Calculated properties

When the reaction SiCl2(g) + Cl* → SiCl3* (insertion in a surface bond) at a surface Si atom on Cl-terminated Si0.75Ge0.25(001)-(2×1), pseudomorphically strained to Si (−1.0%) (surface cell area 2.36 nm²) is calculated with transition-state theory on rev-vdW-DF2//r2SCAN+rVV10 (remark: not checked against measurements; one random arrangement of the alloy), the log₁₀ of the rate of crossing the barrier from the gas, per free site, in s⁻¹, at p = 1 Torr and T = 400 °C is -0.2, the log₁₀ of the rate of crossing the barrier from the gas, per free site, in s⁻¹, at p = 1 Torr and T = 600 °C is 0.2, the log₁₀ of the rate of crossing the barrier from the gas, per free site, in s⁻¹, at p = 1 Torr and T = 800 °C is 0.5, the log₁₀ of the rate of crossing the barrier from the gas, per free site, in s⁻¹, at p = 1 Torr and T = 1000 °C is 0.7, the log10 of the surface reaction rate constant in s⁻¹, starting from the adsorbed state, at 400 °C is 9.0 and the log10 of the surface reaction rate constant in s⁻¹, starting from the adsorbed state, at 600 °C is 9.6.

When a C atom (bonded to H, O and 2 C) of intact adsorbed iPrOH on bare monoclinic ZrO2(-111) (coverage 0.75 per nm²) is calculated with HSE06 ΔSCF on r2SCAN+rVV10 geometries (remark: its lab check passed, but had no case like this), the carbon 1s ionisation energy referred to the adsorbate-free surface's vacuum level after calibration against a single measured line is 291.88 eV.

We ran transition-state theory on HSE06-D3(BJ)//r2SCAN+rVV10 on H2 adsorbed on a full inhibitor layer of ethanol (bound by EtOH + OH* → C2H5O* + H2O; 3.4 per nm²) on a-SiO2 (4.1 OH/nm²) (1.45 nm² surface unit cell) (remark: r2SCAN+rVV10 missed its lab check on layers' densities and losses; one patch of a glass that a learned potential made; the slab has a lower form) and found that its Arrhenius activation energy for molecular desorption (250 °C) is 0.03 eV, its log10(k_des/s⁻¹) for molecular desorption at 150 °C is 11.9, its log10(k_des/s⁻¹) for molecular desorption at 250 °C is 12.0, its log10(k_des/s⁻¹) for molecular desorption at 350 °C is 12.0 and its log10(k_des/s⁻¹) for molecular desorption at 450 °C is 12.0.

When the H-transfer step from adsorbed BHCl2 to the Rh(111) surface, BHCl2* → BCl2* + H* is calculated with r2SCAN+rVV10//rev-vdW-DF2 (remark: the same calculation in rev-vdW-DF2 missed its lab check; the slab's lower magnetic state isn't used), the reaction barrier measured from the adsorbed reactant is 0.05 eV and the transition-state energy relative to the gas-phase reactant is -2.14 eV.

When an O atom (bonded to C, and to 2 Mo of the surface) of intact adsorbed tricarbonyl(1,3-cyclohexadiene)ruthenium on Mo(110) with half a monolayer of O adsorbed at three-fold hollows in a (2×1) pattern (adsorbate coverage of 0.89 per nm²) is calculated with PBEsol ΔSCF on r2SCAN+rVV10 geometries (remark: not checked against measurements; at best metastable, as a reacted form is lower), the core-level O 1s binding-energy shift (relative to O bonded to C in gaseous Ru(chd)(CO)3, after adding the adsorbate-free surface's work function) is -2.41 eV.

We ran HSE06-D3(BJ) on r2SCAN+rVV10 geometries on a stack of MoS2, MoS2 and WS2 (bottom to top) in AbA BaB CbC stacking (sites labeled bottom to top, uppercase for anions and lowercase for cations, strained to the same lattice parameter) (remark: not checked against measurements) and found that its dipole potential step (upper vacuum relative to lower vacuum) is 74.0 mV and its 2D sheet polarization normal to the plane (positive toward the top) is 0.655 pC/m.

When gaseous ZnCl(OEt)⁺ (doublet, cation of: chloro(ethoxo)zinc) is calculated with ωB97X-D3(BJ), the Hirshfeld partial charge on zinc is 0.74 e, the Hirshfeld partial charge on chlorine is -0.16 e, the Hirshfeld partial charge of the ethoxo group is 0.42 e, the Hirshfeld ρs(Zn) is 0.02, the Hirshfeld ρs(Cl) is 0.00 and the Hirshfeld spin population on the ethoxy ligand is 0.97.

We ran HSE06 on r2SCAN+rVV10 geometries on a free-standing (110) slab of tetragonal (P42/nmc) Hf0.5Zr0.5O2 with 4 cation layers (Miller indices refer to a 3.6 × 3.6 × 5.2 Å cell, alternating Hf and Zr planes, clean surfaces, symmetry-constrained) (remark: this method missed its lab check; keeps its phase only while its symmetry is held; the k-mesh can miss a band edge) and found that its ionization energy from the bulk VBM averaged over both surfaces is 9.05 eV.

We ran LAK on r2SCAN geometries on an In atom (bonded to 5 O; 3.66 Å from the defect) at an O vacancy (charge 0; the missing O was bonded to 1 Ga and 2 Zn; nearest metals Zn at 1.6 Å, Ga at 1.6 Å, Zn at 2.2 Å, Zn at 2.6 Å and Ga at 3.3 Å) in amorphous In-Ga-Zn-O (In:Ga:Zn = 1:3:6) (remark: such values missed their lab check, which had only other elements; a learned potential made the glass; the sign means little, as η is near 1) and found that its indium-115 quadrupolar coupling C_Q is 151 MHz.

We ran r2SCAN + dilute-defect thermodynamics on Al vacancy in Al3Hf in I4/mmm (site of multiplicity 4 and symmetry -4m2, D022 structure) (remark: this method missed its lab check on diffusion in compounds) and found that its apparent activation energy of defect formation at 300 °C in the perfectly stoichiometric compound is 2.63 eV, its E_f^eff (300 °C, 0.2 at.% excess Al) is 3.21 eV and its E_f^eff (300 °C, 0.2 at.% excess Hf) is 2.39 eV.

When a He interstitial (He(i)) in cubic TiN in Fm-3m (most favorable position, He surrounded by 4 N and 4 Ti atoms) is calculated with r²SCAN, the minimum He-N distance is 1.94 Å, the minimum He-Ti distance is 1.96 Å and the shortest distance from He to any N site of the undistorted host lattice is 1.84 Å.

When single Zn atom on freestanding 1H-TaS2 monolayer with one S vacancy in the top S layer is calculated with r2SCAN+rVV10 on rev-vdW-DF2 geometries (remark: not checked against measurements; noisy, as this method makes the sheet falsely magnetic), the top-to-bottom penetration barrier (Eb) from the as-landed adsorbed state is 3.55 eV and the energy barrier for penetration through the sheet from below, measured from the landing site is 2.65 eV.